Calculated properties

PET-MAD-S 1.6 (machine-learned potential) predicts that AgSn₃ (space group Pm-3m, cubic) has a volume per atom of 24 A^3/atom.

DFT (LDA) predicts that CdIn2HfO6 (space group P-6m2) has a volume per atom of 13 A^3/atom.

DFT-PBEsol gives InLiO (space group P4/mmm, tetragonal) a volume per atom of 13 A^3/atom.

DFT (LDA) predicts that MgCu₃O₄ (space group P-43m, cubic) (at 16 GPa) (remark: doubtful) has a volume per atom of 10 A^3/atom.

MACE-MPA-0 (machine-learned potential) gives In2AlGaO6 (space group Cm) (+0.75% biaxial strain in the (001) plane) a volume per atom of 13 A^3/atom.

PBE+U gives MnNiGaO₄ (space group Imma, orthorhombic) a volume per atom of 11 A^3/atom.

DFT (r2SCAN) predicts that Li2PtC2 (space group P-3m1) has a volume per atom of 13 A^3/atom.

SevenNet-l3i5 (machine-learned potential) gives ThAu (space group Cmcm, orthorhombic) (+1.5% biaxial strain in the (001) plane) a volume per atom of 27 A^3/atom.

rev-vdW-DF2 gives TaSbCl (space group P3m1, trigonal) a volume per atom of 23 A^3/atom.

DFT-PBEsol predicts that ZrNb₅N₆ (space group R32, rhombohedral) (at 3 GPa) has a volume per atom of 11 A^3/atom.

GFN1-xTB (tight binding) gives Si₃C₅ (space group P-43m, cubic) (-2.25% biaxial strain in the (001) plane) a volume per atom of 9 A^3/atom.

SevenNet-l3i5 (machine-learned potential) predicts that Pb₂GaSbO₆ (space group P4/mmm, tetragonal) (+1.5% uniaxial strain along [110]) has a volume per atom of 13 A^3/atom.